Simulation summary

| Compound | Symmetry | Functional | Volume [Å³ per atom] |
|---|---|---|---|
| GaIn₃Sr₂O₈ | R3̄m | DFT-PBEsol | 14.4 |